First-principles data

r2SCAN with half a core hole predicts that an O atom (neighbours Ga at 1.83 Å (which has 4 O), Ga at 1.92 Å (4 O), In at 2.06 Å (5 O); 1.38 Å from the defect) at an O vacancy (charge +2; the missing O was bonded to 1 In, 2 Ga and 1 Zn; nearest metals Ga at 2.1 Å, Ga at 2.2 Å, In at 2.5 Å, Zn at 2.8 Å and Ga at 3.7 Å) in a-InGaZnO4 (low density, 5.53 g/cc) (1 eV smearing, energy calibration from the experimental ZnO peak position) (remark: such values missed their lab check; a learned potential made the glass) has an onset energy of the oxygen K-edge NEXAFS spectrum at the 0.25 Mb level of 532.17 eV, a center of gravity of the O K-edge absorption from 528 to 548 eV of 539.39 eV, an O K-edge NEXAFS peak position (1st of 4) of 534.3 eV, an O K-edge photoabsorption peak location (no. 2 of 4) of 536.6 eV, a position of the 3rd of 4 oxygen K-edge X-ray absorption peaks of 544.0 eV and an O K-edge NEXAFS peak position (4th of 4) of 546.5 eV.
PBEsol ΔSCF on r2SCAN+rVV10 geometries predicts that a surface Mo atom (bonded to H and 10 Mo, and to B of the adsorbate; 0.1 Å above the adsorbate-free surface's top heavy atom; one of 3 alike) beside reacted B2H6 (split into B2H5 (on Mo) and H (on Mo)) on pristine Mo(110) (adsorbed at an areal density of 0.89/nm²) (remark: its lab check passed, but had no case like this; other products may be lower) has a Mo 3d5/2 BE (vs. EF, one-point calibration to experiment) of 227.81 eV and a Mo 3d5/2 relative binding energy (substrate line set to zero) of -0.09 eV.